With optB88-vdW, we obtain for BaCaPH in P6_3mc, hexagonal (remark: without LO-TO splitting) a highest zone-center phonon of 931 cm⁻¹.

Calculations on LiLaSe2 in R-3m, rhombohedral with r²SCAN (remark: without LO-TO splitting) yield a highest zone-center phonon of 245 cm⁻¹.

Calculations on ZrRu3Ge2Si2 in Pm, monoclinic with MACE-MPA-0 (machine-learned potential) (remark: without LO-TO splitting) yield a highest zone-center phonon of 331 cm⁻¹.

With PET-OMat-S (machine-learned potential), we obtain for IrCoNi2Al4 in I4mm, tetragonal (remark: without LO-TO splitting) a highest zone-center phonon of 369 cm⁻¹.

Calculations on ZrNb5C4 in P3m1, trigonal with PET-OMAD-S (machine-learned potential) (remark: without LO-TO splitting) yield a highest zone-center phonon of 641 cm⁻¹.

With GGA-PBEsol, we obtain for USi3 in Pm-3m (+1.5% biaxial strain in the (001) plane, other dimensions held) (remark: without LO-TO splitting) a highest zone-center phonon of 313 cm⁻¹.

Calculations on LuPt2Al in Fm-3m, cubic with PET-OMAD-S (machine-learned potential) (remark: without LO-TO splitting) yield a highest zone-center phonon of 202 cm⁻¹.

Calculations on C3H5AuClN in P2_1/m, monoclinic (2 GPa) with r2SCAN+D3(BJ) (remark: without LO-TO splitting) yield a highest zone-center phonon of 3164 cm⁻¹.